DFT results

With WC, we obtain for Cu2GaMn (No. 123) (remark: not the ground state; doubtful: it includes the strain energy of another functional's geometry) a total-energy difference E − E_Fm-3m of 16.45 meV/atom.
With RPA@r2SCAN, we obtain for Pd2SbSc (No. 71) a total-energy difference E − E_Fm-3m of -15.49 meV/atom.
Calculations on double perovskite Ba2LuO6Ru (started as P-1) with rSCAN (remark: not the ground state; doubtful: it includes the strain energy of another functional's geometry) yield a total-energy difference E − E_Fm-3m of 0.01 meV/atom.
With RPA@r2SCAN, we obtain for AgPd2Zn (No. 123) (started as P4/mmm) a total-energy difference E − E_Fm-3m of -61.48 meV/atom.
With rMS-RPBEl, we obtain for Co7Fe (No. 69) (remark: doubtful: it includes the strain energy of another functional's geometry) a total-energy difference E − E_Fm-3m of 5.67 meV/atom.
With DFT-LDA, we obtain for BiNa2Rb (No. 59) (remark: doubtful: it includes the strain energy of another functional's geometry) a total-energy difference E − E_Fm-3m of 16.05 meV/atom.
With HSE, we obtain for Ni2CuSn (P4/mmm) (remark: doubtful: it includes the strain energy of another functional's geometry) a total-energy difference E − E_Fm-3m of 40.07 meV/atom.
With GGA-PBEsol, we obtain for Cs2SnCl6 (cesium hexachlorostannate) (No. 139) (started as P21/c) a total-energy difference E − E_Fm-3m of 0.04 meV/atom.